DFT results

When cyclic C(CH2)CCCHCH(O) adsorbed on the Ir(100) surface is calculated with r²SCAN+rVV10//rev-vdW-DF2 (remark: the same calculation in rev-vdW-DF2 missed its lab check), the formation energy taking CH4(g), H2O(g) and H2(g) as reference states is 7.07 eV.

We ran r²SCAN+rVV10//rev-vdW-DF2 on adsorbed RhO(hfac) on rhodium (100) (hfac: hexafluoroacetylacetonate) (remark: the same calculation in rev-vdW-DF2 missed its lab check) and found that its reaction energy of formation from solid rhodium and the gases H2O, CH4, HF and H2 is 8.92 eV.

We ran RPBE//rev-vdW-DF2 on CH3CH2O adsorbed on Ru(0001) precovered with 5.9 CH3 per nm² (1.02 nm² cell) (remark: the same calculation in rev-vdW-DF2 missed its lab check on clean surfaces) and found that its formation energy taking CH4(g), H2O(g) and H2(g) as reference states is 2.14 eV and its change in adsorption energy relative to the clean surface (positive = weaker binding) is 0.30 eV.